Relaxed structures from a DFT study of interstitial O near the interface of amorphous HfO2 on monolayer MoS2

They can include metastable forms and reference structures, such as a clean host or a free molecule. Learned potentials proposed many of the starting structures, and made any amorphous part.

A periodic cell (H16Hf92Mo32O193S64, charge -1, net moment 1 μB), relaxed in HSE06+D3(BJ):
397
Lattice="12.6898 10.9897 0 -12.6898 10.9897 0 0 0 19.6023" pbc="T T T"
S -0.007 9.116 1.257
S -3.302 3.77 1.509
S -0.102 3.757 1.526
S -4.922 6.523 1.531
S -1.71 6.475 1.451
S 1.513 6.473 1.543
S -3.343 9.301 1.505
S 3.086 9.29 1.533
S -4.931 12.041 1.522
S -1.716 12.038 1.508
S 1.473 12.04 1.517
S 7.78 12.023 1.53
S -3.309 14.787 1.522
S -0.112 14.788 1.53
S 6.187 14.787 1.545
S -1.712 17.527 1.532
S -0.113 20.271 1.549
S 3.046 3.763 1.599
S 4.601 6.53 1.615
S -9.641 9.286 1.577
S -6.504 9.278 1.574
S 6.209 9.268 1.584
S 9.38 9.281 1.589
S -11.231 12.014 1.57
S -8.087 12.027 1.581
S 4.625 12.038 1.553
S 10.977 12.017 1.554
S -6.514 14.782 1.566
S 3.047 14.784 1.574
S -4.919 17.529 1.559
S 1.471 17.527 1.562
S 4.6 17.536 1.6
Mo -1.678 8.341 2.921
Mo -3.308 5.615 3.027
Mo -0.123 5.604 3.037
Mo 1.47 8.342 3.011
Mo -3.316 11.124 3.031
Mo -0.127 11.118 3.049
Mo -1.714 2.88 3.062
Mo 1.451 2.854 3.115
Mo -6.479 5.619 3.095
Mo 3.039 5.596 3.132
Mo 6.207 5.615 3.112
Mo -8.066 8.366 3.128
Mo -4.896 8.356 3.067
Mo 4.622 8.369 3.12
Mo 7.786 8.357 3.112
Mo -9.659 11.105 3.126
Mo -6.487 11.111 3.096
Mo 3.036 11.115 3.072
Mo 6.204 11.115 3.093
Mo 9.368 11.126 3.083
Mo 12.556 11.101 3.099
Mo -8.065 13.85 3.13
Mo -4.899 13.868 3.06
Mo -1.716 13.879 3.053
Mo 1.457 13.862 3.086
Mo 4.626 13.862 3.103
Mo 7.793 13.866 3.053
Mo -3.313 16.612 3.064
Mo -0.127 16.61 3.076
Mo 3.037 16.606 3.121
Mo -1.702 19.349 3.08
Mo 1.459 19.352 3.1
S -1.715 6.564 4.519
S -3.246 9.255 4.517
S -0.136 9.257 4.487
S -3.306 3.807 4.582
S -0.145 3.814 4.601
S -4.861 6.532 4.6
S 1.426 6.545 4.606
S -6.45 9.278 4.643
S 3.005 9.283 4.61
S 9.393 9.273 4.607
S -11.265 12.01 4.644
S -4.881 12.036 4.594
S -1.731 12.035 4.573
S 1.428 12.011 4.597
S 4.611 12.023 4.63
S 7.783 12.055 4.61
S 10.944 12.054 4.609
S -6.455 14.766 4.638
S -3.303 14.779 4.594
S -0.136 14.782 4.6
S 3.038 14.768 4.647
S 6.23 14.773 4.621
S -4.88 17.512 4.634
S -1.729 17.51 4.598
S 1.442 17.52 4.642
S -0.125 20.259 4.62
S 3.036 3.773 4.67
S 4.627 6.532 4.66
S -9.658 9.268 4.66
S 6.208 9.29 4.655
S -8.06 12.013 4.659
S 4.637 17.514 4.654
H -3.649 10.059 6.647
H 9.046 10.081 6.677
H -1.355 7.465 6.888
H -1.495 18.394 6.97
H -3.708 3.373 7.082
H -3.759 14.396 7.149
O 11.882 10.653 7.234
O -10.243 13.014 7.174
O -0.636 2.557 7.33
O -0.767 10.641 7.286
O -3.542 10.745 7.31
O 9.135 10.77 7.341
O 2.408 12.981 7.253
O -0.616 18.485 7.345
O -0.521 7.53 7.36
O -0.684 13.558 7.368
H 6.225 16.448 7.423
H 6.293 5.471 7.46
O -6.039 6.321 7.538
Hf -1.966 12.131 7.51
Hf 10.717 12.167 7.516
O 1.58 4.781 7.593
O 6.67 6.353 7.595
O 3.607 6.686 7.586
O 1.547 15.73 7.62
O 3.583 17.607 7.652
O -8.413 9.813 7.796
O -7.367 14.919 7.777
O 5.269 14.882 7.801
O -10.824 9.784 7.919
O 4.277 9.809 7.878
O -3.849 13.829 7.927
O 8.926 13.82 7.882
O 1.891 9.775 8.03
Hf 3.594 4.802 8.23
O -7.552 12.107 8.246
Hf 1.05 2.869 8.285
O -1.645 4.993 8.329
Hf -9.627 11.502 8.277
O 5.119 12.101 8.302
Hf 3.538 15.72 8.298
Hf 3.048 11.503 8.365
Hf 0.987 13.826 8.371
O -1.742 16.003 8.361
Hf -0.07 20.26 8.37
Hf 0.097 5.856 8.529
O -5.184 9.013 8.457
O 7.512 9.015 8.52
Hf -0.034 9.286 8.468
Hf -9.484 8.245 8.606
Hf 0.047 16.804 8.555
Hf 3.252 8.219 8.697
Hf -6.134 13.616 8.66
Hf 6.536 13.605 8.667
Hf -6.758 10.25 8.843
Hf 5.938 10.251 8.894
O 1.235 18.518 9.021
O 1.291 7.507 9.085
Hf -5.542 7.085 9.23
O -5.224 11.681 9.235
O 1.077 1.153 9.274
O -3.628 6.439 9.35
Hf 7.151 7.094 9.304
O 7.47 11.695 9.255
O -2.03 8.868 9.397
Hf -3.638 10.082 9.385
Hf 9.079 10.086 9.407
O -2.269 11.72 9.419
O 10.451 11.72 9.418
O 0.99 12.101 9.369
O -2.018 19.847 9.389
O 2.994 3.267 9.513
Hf -3.122 4.405 9.54
O 7.448 15.384 9.546
O -3.641 17.44 9.466
O -7.437 8.112 9.556
O 5.237 8.094 9.64
O 2.913 14.187 9.602
O -5.272 15.417 9.6
Hf -3.135 15.407 9.635
O 0.507 15.261 9.882
O 0.702 4.272 9.974
O 3.596 5.66 10.102
O 3.695 16.506 10.184
O -9.524 11.131 10.27
O 0.417 20.727 10.306
O -0.567 6.566 10.369
O 0.437 9.66 10.426
O 3.118 11.154 10.37
O -0.521 17.559 10.439
O -1.582 3.214 10.468
O -6.776 13.553 10.533
O 5.94 13.559 10.544
O -1.62 14.203 10.609
O 3.007 19.258 10.714
O -4.298 8.557 10.811
O -6.899 10.591 10.785
O 5.774 10.612 10.822
Hf -2.547 7.353 10.866
O 3.007 8.273 10.858
O 8.44 8.594 10.864
Hf -2.497 18.365 10.943
O -4.163 13.645 10.999
O 8.562 13.679 11.008
O -6.232 6.242 11.056
O 6.459 6.267 11.124
Hf 0.838 18.97 11.144
Hf 0.89 7.842 11.217
Hf -11.516 11.531 11.157
Hf 2.718 4.097 11.328
O -2.504 5.34 11.316
O -3.837 10.939 11.309
O 8.882 10.988 11.315
Hf 1.12 11.473 11.257
Hf -2.407 12.567 11.319
Hf 10.314 12.604 11.296
Hf 4.575 17.984 11.279
Hf 4.556 6.923 11.397
Hf -5.601 12.094 11.425
Hf 7.101 12.094 11.44
O -2.458 16.358 11.389
Hf 2.949 14.964 11.477
Hf -0.563 4.691 11.559
Hf -5.935 15.192 11.563
Hf 6.849 15.187 11.564
Hf -0.512 15.696 11.629
Hf -8.654 10.228 11.853
Hf 4.006 10.221 11.907
O 1.907 2.278 12.035
O 1.384 5.679 11.954
O 1.512 16.387 11.955
O -1.085 8.22 12.067
O 1.773 13.276 12.133
O -1.068 19.302 12.109
O -0.637 0.786 12.156
O 4.749 4.457 12.205
O -0.703 11.746 12.248
O 4.893 15.238 12.307
O -10.631 10.243 12.432
O -7.525 8.617 12.456
O 5.189 8.627 12.494
O 2.072 10.284 12.599
Hf -4.48 9.33 12.744
Hf 8.287 9.36 12.772
O -3.428 7.432 12.922
O -4.494 4.747 13.046
O -8.163 11.653 13.035
O -5.875 13.488 13.034
O -4.573 15.723 13.043
O -3.422 18.445 12.99
O 1.503 18.892 12.988
O -0.22 3.545 13.095
O 4.579 11.663 13.059
O 6.911 13.481 13.052
O 3.764 17.545 13.133
O 1.322 7.964 13.156
O -5.567 10.948 13.187
O 7.162 10.94 13.198
O 3.679 6.654 13.276
O -2.942 12.741 13.29
O 9.889 12.811 13.293
O -0.389 14.614 13.36
O 9.983 9.897 13.51
O 2.624 4.177 13.624
O -2.812 9.847 13.615
O -0.516 17.184 13.559
O 2.78 15.032 13.694
O -0.599 6.207 13.894
Hf -1.633 8.03 13.936
Hf 1.813 17.101 13.953
Hf 1.289 2.648 14.053
Hf 1.629 6.144 14.09
Hf 11.221 11.407 14.114
Hf 1.292 13.623 14.15
Hf -1.62 18.985 14.059
O -6.672 5.991 14.213
O 5.961 6.061 14.209
Hf -1.609 11.424 14.207
Hf -7.645 7.797 14.334
O -5.57 8.332 14.252
Hf -4.197 14.083 14.304
Hf 8.613 14.119 14.287
Hf 1.624 20.475 14.328
Hf 4.51 4.628 14.392
Hf -4.647 6.394 14.402
Hf 5.018 7.887 14.366
O 7.186 8.396 14.388
Hf -6.816 11.991 14.428
Hf 4.637 15.507 14.444
Hf -4.666 17.346 14.385
Hf 1.52 9.49 14.502
Hf 5.931 11.963 14.452
O -0.417 20.622 14.533
O -0.551 9.643 14.64
O -11.032 11.578 14.584
O 1.619 11.556 14.75
O -9.09 9.226 14.764
O 3.484 9.147 14.912
O 4.764 13.531 15.135
O -7.951 13.642 15.05
Hf -1.122 15.884 15.091
O -2.729 17.237 15.106
O -0.265 1.835 15.3
O -2.727 6.676 15.274
O -0.301 12.836 15.338
O 0.933 15.633 15.289
O 1.442 18.586 15.328
O 0.72 4.685 15.422
O -2.512 14.41 15.393
O -2.402 3.555 15.48
O -4.795 4.633 15.519
O 3.275 5.81 15.546
O 1.231 7.572 15.543
O 7.555 12.911 15.537
O -4.9 15.611 15.533
O 3.45 16.885 15.466
O 5.682 10.351 15.628
O -5.232 12.898 15.595
Hf -1.256 5.241 15.684
O -6.926 10.493 15.733
O 9.911 8.809 15.847
O -2.65 11.749 15.814
O 10.167 11.655 15.752
O 2.202 2.709 16.034
O 2.217 13.637 16.118
O -0.725 17.764 16.196
O -3.55 9.154 16.259
O -4.994 6.996 16.422
O 5.242 7.896 16.387
O -7.464 7.973 16.362
O 7.847 7.044 16.464
O 5.239 4.635 16.587
Hf 7.067 8.995 16.586
O -11.065 9.75 16.582
Hf -11.441 11.78 16.623
O 5.273 15.526 16.577
Hf -5.655 9.082 16.759
Hf -8.835 9.613 16.813
O 1.591 9.748 16.757
Hf 1.191 11.789 16.774
Hf 3.877 9.604 16.89
Hf -1.454 2.196 17.006
O -0.951 6.933 17.015
Hf -1.506 13.284 16.995
Hf -8.523 13.556 17.021
O 8.067 10.636 17.119
Hf 4.195 13.515 17.086
O -0.876 15.271 17.102
Hf -2.529 18.199 17.07
O -9.404 11.634 17.191
Hf 0.811 18.82 17.173
Hf 1.217 4.032 17.314
Hf -5.532 5.141 17.312
Hf 10.235 10.292 17.285
O 12.048 11.183 17.338
O 3.289 11.6 17.327
Hf 1.204 15.081 17.263
Hf -5.536 16.204 17.332
O -0.871 4.194 17.417
Hf -2.976 7.517 17.36
O -0.74 11.269 17.413
Hf 3.775 17.074 17.435
Hf 3.785 6.02 17.467
Hf 0.921 7.808 17.509
Hf -2.717 10.593 17.528
Hf 7.732 12.647 17.503
Hf -5.09 12.767 17.593
O 3.095 7.973 17.835
O -4.803 10.759 17.796
O 1.566 17.019 17.805
O 3.02 18.983 17.756
O 1.655 5.968 17.895
O 5.771 12.604 17.868
O -1.094 19.5 17.91
O 0.539 2.242 17.952
O -7.028 12.745 17.969
O 0.468 13.352 17.997
O 3.212 15.097 18.016
O 3.214 4.037 18.058
O -3.551 5.687 18.131
O 5.642 9.597 18.139
O 9.751 12.374 18.137
O 8.952 8.626 18.21
O -7.28 9.715 18.199
O -3.025 12.657 18.173
O 7.753 14.498 18.171
O -3.525 16.735 18.182
O -5.047 14.617 18.287
O -7.057 6.174 18.477
O 5.655 6.215 18.519
O -4.872 8.146 18.492
O -2.207 8.938 18.469
H 5.811 10.494 18.456
H -7.102 10.625 18.473
H -3.079 4.977 18.568
H -3.178 15.978 18.658
H -6.733 7.011 18.833
H 5.789 7.016 19.03
H 8.899 8.553 19.167
H -4.723 8.766 19.209
O 0.351 8.469 19.474

A periodic cell (H16Hf92Mo32O193S64, charge -2), relaxed in HSE06+D3(BJ):
397
Lattice="12.6898 10.9897 0 -12.6898 10.9897 0 0 0 19.6023" pbc="T T T"
S -0.007 9.25 1.108
S -3.309 3.928 1.513
S -0.118 3.912 1.524
S -1.72 6.642 1.453
S 1.503 6.627 1.541
S -4.924 6.678 1.529
S -3.331 9.495 1.494
S 3.06 9.475 1.521
S -4.933 12.205 1.532
S 7.764 12.188 1.525
S -3.316 14.931 1.536
S 6.178 14.946 1.548
S -4.934 17.686 1.546
S -1.726 17.674 1.525
S -0.124 20.429 1.533
S 3.029 3.925 1.598
S 4.58 6.701 1.604
S -9.649 9.447 1.565
S -6.503 9.446 1.565
S 6.186 9.442 1.571
S 9.366 9.447 1.565
S -11.244 12.175 1.565
S -8.098 12.19 1.576
S -1.701 12.177 1.553
S 1.409 12.178 1.563
S 4.597 12.207 1.557
S 10.966 12.181 1.552
S -6.527 14.941 1.566
S -0.129 14.932 1.554
S 3.025 14.934 1.586
S 1.457 17.678 1.558
S 4.593 17.696 1.593
Mo -1.643 8.539 2.893
Mo -3.322 5.772 3.03
Mo -0.133 5.76 3.03
Mo 1.419 8.527 2.97
Mo -0.147 0.266 3.089
Mo -1.724 3.036 3.068
Mo 1.435 3.013 3.113
Mo -6.486 5.782 3.092
Mo 3.029 5.758 3.128
Mo 6.188 5.782 3.103
Mo -8.071 8.53 3.115
Mo -4.895 8.515 3.05
Mo 4.6 8.536 3.103
Mo 7.769 8.522 3.09
Mo -9.672 11.265 3.116
Mo -6.497 11.276 3.094
Mo -3.327 11.3 3.058
Mo -0.162 11.275 3.148
Mo 3.013 11.289 3.084
Mo 6.188 11.282 3.087
Mo 9.354 11.283 3.072
Mo -8.082 14.011 3.127
Mo -4.917 14.031 3.07
Mo -1.733 14.036 3.087
Mo 1.441 14.022 3.114
Mo 4.615 14.026 3.108
Mo 7.784 14.026 3.054
Mo -3.331 16.772 3.061
Mo -0.141 16.769 3.079
Mo 3.028 16.768 3.118
Mo -1.717 19.507 3.06
Mo 1.449 19.509 3.086
S -1.719 6.748 4.495
S -3.238 9.403 4.503
S -0.143 9.395 4.523
S -3.316 3.965 4.588
S -0.157 3.976 4.604
S -4.869 6.701 4.594
S 1.41 6.726 4.582
S 4.612 6.706 4.649
S -9.667 9.427 4.645
S -6.45 9.436 4.628
S 2.973 9.438 4.589
S 9.377 9.428 4.583
S 6.189 9.452 4.638
S -11.28 12.163 4.634
S -4.908 12.2 4.608
S -1.77 12.203 4.627
S 1.431 12.18 4.633
S 4.602 12.186 4.634
S 7.773 12.21 4.606
S 10.931 12.199 4.606
S -6.479 14.938 4.635
S 6.224 14.939 4.62
S -3.33 14.952 4.608
S -0.15 14.953 4.623
S -4.901 17.685 4.62
S -1.75 17.677 4.587
S 1.434 17.684 4.635
S 4.63 17.684 4.646
S -0.139 20.408 4.602
S 3.021 3.934 4.668
S -8.076 12.172 4.653
S 3.035 14.937 4.658
H -3.637 10.093 6.629
H 9.041 10.11 6.668
H -1.277 7.476 6.795
H -1.44 18.402 6.904
H -3.703 3.385 7.079
H -3.752 14.408 7.144
O 11.881 10.666 7.236
O -10.227 13.026 7.182
O -0.626 2.568 7.332
O -0.766 10.666 7.298
O -3.538 10.761 7.313
O 9.137 10.786 7.344
O 2.441 13.01 7.278
O -0.588 18.494 7.338
O -0.497 7.538 7.355
O -0.67 13.577 7.385
H 6.234 16.444 7.422
H 6.305 5.468 7.453
O -6.033 6.317 7.544
Hf -1.967 12.161 7.503
Hf 10.719 12.186 7.511
O 1.584 4.787 7.596
O 6.684 6.348 7.593
O 3.62 6.683 7.589
O 1.554 15.739 7.63
O 3.593 17.604 7.661
O -8.408 9.813 7.797
O -7.359 14.916 7.779
O 5.279 14.878 7.806
O -10.818 9.788 7.917
O 4.284 9.809 7.879
O -3.832 13.839 7.922
O 8.937 13.827 7.876
O 1.898 9.778 8.027
Hf 3.599 4.798 8.225
O -7.546 12.107 8.246
Hf 1.057 2.875 8.29
O -1.64 4.996 8.327
Hf -9.62 11.506 8.275
O 5.128 12.099 8.305
Hf 3.545 15.715 8.297
Hf 3.057 11.505 8.365
Hf 1 13.833 8.386
O -1.736 16.012 8.364
Hf -0.065 20.27 8.363
Hf 0.1 5.862 8.523
O -5.178 9.015 8.453
O 7.522 9.017 8.517
Hf -0.03 9.296 8.455
Hf -9.479 8.245 8.606
Hf 0.054 16.811 8.557
Hf 3.258 8.219 8.693
Hf -6.126 13.615 8.658
Hf 6.545 13.603 8.667
Hf -6.751 10.251 8.839
Hf 5.946 10.25 8.893
O 1.242 18.524 9.027
O 1.301 7.506 9.085
Hf -5.534 7.09 9.229
O -5.22 11.683 9.233
O 1.082 1.153 9.272
O -3.624 6.439 9.348
Hf 7.158 7.096 9.299
O 7.477 11.695 9.257
O -2.022 8.873 9.394
Hf -3.628 10.087 9.374
Hf 9.088 10.091 9.402
O -2.272 11.732 9.416
O 10.453 11.73 9.415
O 1.005 12.1 9.369
O -2.01 19.85 9.386
O 3 3.267 9.515
Hf -3.113 4.408 9.538
O 7.457 15.378 9.548
O -3.636 17.44 9.467
O -7.43 8.113 9.556
O 5.247 8.093 9.636
O 2.921 14.192 9.616
O -5.262 15.411 9.598
Hf -3.127 15.408 9.635
O 0.511 15.266 9.886
O 0.704 4.272 9.973
O 3.605 5.656 10.1
O 3.702 16.506 10.187
O -9.52 11.132 10.268
O 0.418 20.732 10.301
O -0.562 6.568 10.364
O 0.443 9.662 10.418
O 3.13 11.153 10.37
O -0.512 17.563 10.442
O -1.579 3.217 10.47
O -6.769 13.551 10.53
O 5.946 13.556 10.545
O -1.614 14.205 10.612
O 3.016 19.261 10.714
O -4.293 8.557 10.805
O -6.896 10.591 10.782
O 5.782 10.608 10.821
Hf -2.541 7.356 10.861
O 3.018 8.274 10.852
O 8.447 8.594 10.861
Hf -2.49 18.366 10.939
O -4.157 13.643 10.999
O 8.566 13.675 11.012
O -6.225 6.239 11.054
O 6.468 6.264 11.118
Hf 0.844 18.979 11.143
Hf 0.894 7.845 11.206
Hf -11.511 11.532 11.155
Hf 2.726 4.098 11.329
O -2.498 5.343 11.313
O -3.83 10.936 11.305
O 8.89 10.986 11.314
Hf 1.129 11.47 11.257
Hf -2.4 12.565 11.316
Hf 10.32 12.605 11.296
Hf 4.582 17.982 11.276
Hf 4.565 6.921 11.392
Hf -5.593 12.091 11.421
Hf 7.108 12.091 11.441
O -2.451 16.361 11.388
Hf 2.959 14.964 11.485
Hf -0.556 4.696 11.562
Hf -5.927 15.188 11.56
Hf 6.856 15.182 11.564
Hf -0.506 15.697 11.633
Hf -8.651 10.222 11.849
O 1.392 5.674 11.949
Hf 4.013 10.216 11.906
O 1.912 2.275 12.033
O 1.517 16.379 11.962
O -1.079 8.221 12.064
O 1.781 13.272 12.135
O -1.063 19.303 12.11
O -0.632 0.782 12.154
O 4.759 4.452 12.201
O -0.696 11.743 12.243
O 4.902 15.232 12.312
O -10.631 10.233 12.426
O -7.518 8.615 12.454
O 5.201 8.623 12.49
O 2.079 10.28 12.594
Hf -4.475 9.324 12.738
Hf 8.29 9.354 12.77
O -3.425 7.428 12.914
O -4.486 4.74 13.044
O -8.163 11.642 13.038
O -5.871 13.482 13.031
O -4.564 15.716 13.039
O -3.416 18.439 12.986
O 1.508 18.884 12.987
O -0.218 3.535 13.089
O 1.334 7.959 13.141
O 4.586 11.657 13.059
O 6.915 13.475 13.054
O 3.767 17.541 13.128
O -5.562 10.942 13.181
O 7.17 10.935 13.197
O 3.689 6.65 13.269
O -2.937 12.733 13.288
O 9.893 12.804 13.294
O -0.384 14.611 13.36
O 9.985 9.891 13.51
O 2.634 4.168 13.617
O -2.807 9.839 13.609
O -0.511 17.181 13.565
O 2.788 15.024 13.7
O -0.597 6.192 13.871
Hf -1.629 8.02 13.932
Hf 1.294 2.644 14.05
Hf 1.818 17.094 13.955
Hf 1.638 6.143 14.084
Hf 11.225 11.401 14.112
Hf -1.619 18.981 14.058
O -6.669 5.984 14.209
O 5.97 6.054 14.2
O -5.565 8.323 14.246
Hf -1.604 11.415 14.204
Hf 1.296 13.613 14.15
Hf -7.64 7.79 14.331
Hf -4.191 14.075 14.302
Hf 8.615 14.11 14.289
Hf 1.626 20.466 14.325
Hf 4.52 4.62 14.39
Hf -4.643 6.386 14.397
Hf 5.027 7.881 14.362
O 7.194 8.387 14.386
Hf -6.81 11.982 14.425
Hf 4.643 15.498 14.448
Hf -4.659 17.339 14.383
Hf 1.524 9.474 14.499
Hf 5.937 11.953 14.454
O -0.414 20.616 14.53
O -0.547 9.634 14.631
O -11.032 11.568 14.578
O 1.621 11.544 14.747
O -9.09 9.213 14.761
O 3.494 9.139 14.903
O -7.946 13.631 15.043
O 4.77 13.52 15.138
Hf -1.117 15.875 15.096
O -2.72 17.233 15.106
O -0.262 1.828 15.296
O -2.726 6.656 15.258
O -0.299 12.828 15.331
O 0.938 15.623 15.291
O 1.436 18.578 15.328
O 0.729 4.671 15.407
O -2.507 14.401 15.391
O -2.402 3.544 15.478
O -4.8 4.623 15.515
O 3.283 5.8 15.538
O 1.234 7.563 15.519
O 7.562 12.898 15.539
O -4.893 15.603 15.527
O 3.455 16.881 15.464
O 5.692 10.336 15.62
O -5.226 12.89 15.592
Hf -1.247 5.228 15.669
O -6.924 10.482 15.725
O 9.922 8.799 15.848
O 10.172 11.644 15.751
O -2.647 11.736 15.81
O 2.208 2.695 16.025
O 2.22 13.624 16.116
O -3.542 9.139 16.248
O -0.717 17.739 16.216
O -4.99 6.986 16.416
O 5.249 7.882 16.381
O -7.458 7.964 16.357
O 7.853 7.034 16.462
O 5.248 4.625 16.569
Hf 7.069 8.984 16.591
O -11.061 9.74 16.579
Hf -11.436 11.769 16.619
O 5.274 15.52 16.576
O 1.601 9.732 16.747
Hf -5.647 9.07 16.755
Hf -8.831 9.601 16.809
Hf 1.195 11.771 16.77
Hf 3.877 9.585 16.886
Hf -1.449 2.187 17.003
O -0.95 6.909 16.985
Hf -1.501 13.268 16.994
Hf -8.516 13.539 17.013
O 8.073 10.624 17.12
Hf 4.196 13.496 17.087
O -0.871 15.254 17.102
Hf -2.522 18.19 17.075
O -9.4 11.621 17.185
Hf 0.817 18.808 17.177
Hf 1.224 4.019 17.305
Hf -5.53 5.134 17.311
Hf 10.241 10.283 17.288
O 12.053 11.174 17.334
O 3.293 11.586 17.322
Hf 1.207 15.065 17.265
Hf -5.529 16.192 17.33
O -0.861 4.181 17.402
Hf -2.967 7.501 17.352
O -0.736 11.252 17.399
Hf 3.776 17.059 17.437
Hf 3.79 6.003 17.463
Hf 0.926 7.785 17.52
Hf -2.712 10.576 17.526
Hf 7.737 12.636 17.508
Hf -5.081 12.755 17.593
O 3.104 7.953 17.823
O -4.799 10.747 17.782
O 1.575 17.004 17.806
O 3.023 18.971 17.75
O 0.545 2.23 17.947
O 1.669 5.941 17.888
O 5.776 12.588 17.863
O -1.085 19.495 17.909
O 3.224 4.014 18.047
O -7.021 12.732 17.96
O 0.471 13.334 17.992
O 3.216 15.079 18.013
O -3.558 5.68 18.133
O 5.643 9.589 18.13
O 9.757 12.362 18.135
O 8.96 8.614 18.213
O -7.276 9.701 18.19
O -3.019 12.64 18.168
O 7.754 14.488 18.164
O -3.522 16.726 18.18
O -5.036 14.606 18.279
H 5.807 10.487 18.45
O -7.058 6.16 18.477
O 5.653 6.169 18.518
O -4.862 8.147 18.485
O -2.2 8.918 18.452
H -7.097 10.605 18.477
H -3.102 4.983 18.606
H -3.182 15.979 18.677
H -6.743 6.991 18.853
H 5.78 6.894 19.133
H 8.895 8.541 19.169
H -4.706 8.765 19.203
O 0.355 8.371 19.4
